Task: estimate the HSE06 hybrid DFT result for the C_O defect in monoclinic ZrO₂ (charge +1, spin 1/2, on the O site with 3 Zr at a mean 2.09 Å, about C1 symmetry) (remark: this charge is never the stable one).
Answer: total net spin on carbon atoms 0.62 electrons, total net spin on oxygen atoms 0.25 electrons and total net spin on zirconium atoms 0.12 electrons

Q: What does PBEsol on HSE06 geometries give for a C_O-C_O pair in monoclinic HfO₂ (charge -1, spin 1/2, on the O site with 4 Hf at a mean 2.20 Å and the O site with 3 Hf at a mean 2.08 Å, about C1 symmetry)?
A: The total net spin on carbon atoms is 0.56 electrons, the total net spin on hafnium atoms is 0.26 electrons and the total net spin on oxygen atoms is 0.18 electrons.